DFT results

TASK run on O-vacancy–Cl complex near the SiO2/Si0.75Ge0.25(001) interface (Si0.75Ge0.25 strained to Si), Si0.75Ge0.25 side of interface 1, d = 0.3 Å (remark: one site in one model; the same calculation in HSE06 missed its lab check) finished: E(+1/-1) − E_V, with E_V of Si0.75Ge0.25 = 0.47 eV
r2SCAN run on a Ge vacancy near the interface of pseudomorphic Si on Si0.75Ge0.25(001), 2.1 Å into the Si0.75Ge0.25 from interface 1, at a site bonded to 4 Si (remark: one site in one model; one charge is only metastable; a nearby site is lower; a lower state of another sort isn't counted; the same calculation in HSE06 missed its lab check) finished: E(+1/0) − E_V, with E_V of Si0.75Ge0.25 = -0.08 eV